HfZrO4 (space group P-1), interstitial Pt, an ordered alloy by r2SCAN => shortest Pt–O bond length, q = +4 2.00 Å, shortest Pt–O bond length, q = +2 2.01 Å, shortest Pt–O bond length, q = 0 1.99 Å, shortest Pt–O bond length, q = -2 2.20 Å